Calculated properties

ωB97M-V//ωB97X-D3(BJ) predicts that the gas-phase protolysis Ni(CH2CHCH2)Cp + CH3SH → Ni(CH2CHCH2)(CH3S) + CpH (remark: this method missed its lab check on activation energies; the saddle lies below the separated products; part of the path wasn't followed, so the barrier may be higher) has an activation enthalpy at 298 K (from separated reactants, singlet path) of 63.4 kJ/mol.